Calculated properties

When a C atom (in a molecule with no bond to the surface; bonded to 2 H and 2 C; one of 2 alike) of intact adsorbed BuOH on a-SiO2 functionalized with OH at 4.1 groups/nm² (adsorbed at a surface density of 0.69 × 10¹⁴ per cm²) is calculated with PBEsol ΔSCF on r²SCAN+rVV10 geometries (remark: not checked against measurements; one small patch, and a learned potential made the glass; the surface is metastable, as it has a lower form), the core-level C 1s binding-energy shift (relative to C bonded to 2 H and 2 C in gaseous BuOH, 1.52 and 1.52 Å from its heavy neighbours) is -0.75 eV.